First-principles data

Task: estimate the rev-vdW-DF2 result for MoOCl(ad) → MoCl(ad) + O(ad) on β-Mo2N(001) (Mo/N-terminated) (remark: this method missed its lab check).
Answer: transition-state energy relative to the adsorbed reactant 1.77 eV

Q: What does r2SCAN+rVV10//rev-vdW-DF2 give for the loss of one H atom from adsorbed CH2CNHCH2 to the Ru(0001) surface, leaving CH2CNHCH* and H* (remark: the same calculation in rev-vdW-DF2 missed its lab check)?
A: The transition-state energy relative to the adsorbed reactant is 0.42 eV.

Task: estimate the rev-vdW-DF2 result for the reaction SiHBr2* → SiHBr* + Br* on Mo(111) (remark: this method missed its lab check; a reactant or product has no intact minimum; further bonds break past the saddle).
Answer: transition-state energy relative to the adsorbed reactant 0.13 eV

Q: What does RPBE//rev-vdW-DF2 give for the reaction SiCl* → Cl* + Si* on Rh(211)?
A: The transition-state energy relative to the adsorbed reactant is 0.67 eV.